formula, case, functional, remark, electron affinity [eV]
As2S3, "sheet, +2% uniaxial strain in its plane, at right angles to a shortest lattice vector, other dimensions held", DFT (PBEsol), -, 3.45
GeP, sheet, SCAN, -, 3.98
SnS2, ultrathin sheet, HSEsol, -, 4.19
BiCl3, ultrathin sheet, HSE06@PBE, -, 3.99
Sb2SeTe2, sheet, r2SCAN meta-GGA, doubtful, 4.15
BiSbTe3, sheet, PBE0@PBE, -, 4.07
HfSeTe, "ultrathin sheet, biaxially strained in plane by +4.8%", DFT (PBEsol), doubtful, 4.67
GaN, ultrathin sheet, SCAN, -, 2.95